Crystal & Theory & Remark & Result \\
\hline
FeB-type titanium monosilicide & r2SCAN & - & V/N 15 Å^3/atom \\
MoS2/MoTe2 bilayer & HSE06 with r²SCAN's spin-orbit shift & - & computed band gap Eg of MoTe2 1.37 eV; computed band gap Eg of MoS2 2.07 eV \\
Os contact on Ge(110) & r2SCAN & - & specific interfacial energy 1.85 J m⁻² \\
1L-antimonene in contact with Pt(110) & r²SCAN+rVV10 & the sheet didn't stay whole & unrelaxed W_sep 3.77 J m⁻²; height of the monolayer above the substrate surface 1.80 Å; WF of the contact 5.44 eV; change in E_vac after adding the 2D layer -1.14 eV \\
MoS2 on ZrSe2 & r²SCAN+rVV10 with HSE06 band edges & - & electron barrier from ZrSe2 into MoS2 0.733 eV \\
P2/c ScNbO4(11-1) on P2/c InTaO4(11-1), fit 3 & r²SCAN+rVV10 & - & work of separation W_sep 2.56 J m⁻²; minimum interfacial distance 1.97 Å; interface dipole barrier -0.157 eV \\
Fd-3m Mg2GeO4(111) on Fd-3m MgAl2O4(111), fit 2 & r²SCAN+rVV10 with HSE06 band edges & - & hole barrier from Mg2GeO4 into MgAl2O4 -0.425 eV; electron barrier from MgAl2O4 into Mg2GeO4 -2.45 eV \\
Be3Pt/ZrO2 gate stack & r2SCAN & a learned potential made the glass; this method failed a lab check: effective work function on HfO₂ & WF_eff 3.81 eV \\